hybrid DFT (HSE06) predicts that neutral Cu on the Hf site in Cu<sub>2</sub>HfSSe<sub>2</sub> in P-1 (24-atom cell, from the pure elements) (remark: doubtful: it includes the strain energy of another functional's geometry) has a ΔE<sub>f</sub> of 5.96 eV. AM05 gives a neutral Ga vacancy (5-fold site) in Mg3Ga2O6 in R3m (33-atom cell) a computed largest energy gap near the Fermi level of 2.317 eV and a computed energy separation between the highest filled and lowest empty states of 0.000 eV.